Simulation summary

r2SCAN+U+rVV10 gives TlSrCrCl6 in #163 a VBM-referenced center of mass of the occupied Cl 3p partial DOS of -2.17 eV.
r2SCAN+rVV10 predicts that KVPS5 in C2/m has a VBM-referenced center of mass of the occupied S 3p partial DOS of -3.12 eV.
r2SCAN+U gives RbNa2UBr6 in R3 a VBM-referenced center of mass of the occupied Br 4p partial DOS of -3.19 eV.
r2SCAN+rVV10 predicts that La2ZnSe4 in #227 has a VBM-referenced center of mass of the occupied Se 4p partial DOS of -1.39 eV.
r2SCAN+rVV10 gives CsCoNpSe3 in #63 a VBM-referenced center of mass of the occupied Np 5f partial DOS of -0.88 eV, a Se 4p electron count per atom (filled states) of 4.7 and a VBM-referenced center of mass of the occupied Se 4p partial DOS of -2.78 eV.
r2SCAN+rVV10 predicts that Ba2LaMnTe5 in Cmc21 has a VBM-referenced center of mass of the occupied Mn 3d partial DOS of -2.92 eV, a Te 5s electron count per atom (filled states) of 1.8, a VBM-referenced center of mass of the occupied Te 5s partial DOS of -10.12 eV, a Te 5p electron count per atom (filled states) of 4.9 and a VBM-referenced center of mass of the occupied Te 5p partial DOS of -1.69 eV.
r2SCAN+rVV10 gives C8H5NiS5 in #4 a VBM-referenced center of mass of the occupied S 3p partial DOS of -3.89 eV.
r2SCAN+rVV10 predicts that Ta2SiTe4 in #14 has a VBM-referenced center of mass of the occupied Te 5p partial DOS of -3.57 eV.
r2SCAN+rVV10 predicts that BaPb3I8 in #166 has a VBM-referenced center of mass of the occupied I 5p partial DOS of -1.33 eV.
r2SCAN+U+rVV10 gives TlBaCrCl6 in #163 a VBM-referenced center of mass of the occupied Cr 3d partial DOS of -2.39 eV, a Cl 3p electron count per atom (filled states) of 5.6 and a VBM-referenced center of mass of the occupied Cl 3p partial DOS of -2.08 eV.
r2SCAN+U predicts that Li2AgUCl8 in #2 has a VBM-referenced center of mass of the occupied Cl 3p partial DOS of -2.68 eV.
r2SCAN+rVV10 predicts that La3AuS6 in #2 has a VBM-referenced center of mass of the occupied S 3p partial DOS of -1.73 eV.
r2SCAN+rVV10 predicts that Cs2LiInBi2 in #72 has a VBM-referenced center of mass of the occupied Bi 6s partial DOS of -10.30 eV, a Bi 6p electron count per atom (filled states) of 4.1 and a VBM-referenced center of mass of the occupied Bi 6p partial DOS of -1.49 eV.
r2SCAN meta-GGA predicts that Cu4GeS4 in P21/c has a VBM-referenced center of mass of the occupied S 3p partial DOS of -4.58 eV.
r2SCAN meta-GGA gives InV6Se8 in P-1 a VBM-referenced center of mass of the occupied Se 4p partial DOS of -3.55 eV.
r2SCAN meta-GGA predicts that Mg2Ga3CrS8 in #166 has a VBM-referenced center of mass of the occupied S 3p partial DOS of -2.22 eV.
r2SCAN+rVV10 gives Na2Cu2NpTe4 in #2 a VBM-referenced center of mass of the occupied Te 5s partial DOS of -10.91 eV, a Te 5p electron count per atom (filled states) of 4.7 and a VBM-referenced center of mass of the occupied Te 5p partial DOS of -2.48 eV.
r2SCAN+U gives K3NpCl7 in #8 a VBM-referenced center of mass of the occupied Cl 3p partial DOS of -1.34 eV.
r2SCAN+rVV10 gives Cs2Pu3S6 in #12 a VBM-referenced center of mass of the occupied S 3p partial DOS of -2.68 eV.
r2SCAN+rVV10 gives Rb2NaAsCl6 in #87 a VBM-referenced center of mass of the occupied Cl 3p partial DOS of -1.90 eV.
r2SCAN+rVV10 gives FrGdHgSe3 in #63 a VBM-referenced center of mass of the occupied Se 4p partial DOS of -1.67 eV.
r2SCAN+rVV10 gives BaSr2Al2As4 in #12 a VBM-referenced center of mass of the occupied As 4p partial DOS of -2.32 eV.
r2SCAN+rVV10 gives C4H12Cl4FeP in P63mc a VBM-referenced center of mass of the occupied H 1s partial DOS of -4.98 eV, a Cl 3p electron count per atom (filled states) of 5.6 and a VBM-referenced center of mass of the occupied Cl 3p partial DOS of -1.41 eV.
r2SCAN+rVV10 predicts that C8H2Br4S2 in #15 has a VBM-referenced center of mass of the occupied Br 4p partial DOS of -3.19 eV.